| formula | system | method | remark | result |
|---|---|---|---|---|
| Ti diffusion along the Cu(111)/N-terminated WC-type TaN(0001) coincidence interface | periodic interface cell with 4:3 surface cells, 30° between the lattices, TaN strain -0.6% × -0.6% | RPBE | the same calculation in r2SCAN missed its lab check; an idealized interface; may depend on the cell's width | energy change on segregation from the lowest-energy site in bulk Cu (negative if energetically favourable) -3.11 eV |
| Hf diffusion along the coincidence interface of Cu(111) with N-terminated TiN(111) | matched at 4:3 surface cells, rotated by 30°, TiN strained by -2.4% and -2.4% | PBEsol | the same calculation in r2SCAN missed its lab check; an idealized interface | energy change on segregation from the lowest-energy site in bulk Cu (negative if energetically favourable) -2.75 eV |
| N at the Σ19 (331) symmetric tilt grain boundary about [1-10] in fcc Cu | number of solute atoms per unit GB area = 0.9 nm⁻² | RPBE | the same calculation in r2SCAN missed its lab check | segregation energy at the most stable site, relative to the most stable site in bulk Cu (negative = bound) -0.48 eV |
| Cl diffusion along the coincidence interface of Cu(111) with N-terminated wurtzite AlN(000-1) | matched at 13:9 surface cells, rotated by 13.9°, AlN strained by -2.2% and -2.2% | PBEsol | the same calculation in r2SCAN missed its lab check; an idealized interface; the cell's two interfaces act on each other across the thin layer | energy change on segregation from the lowest-energy site in bulk Cu (negative if energetically favourable) -1.59 eV |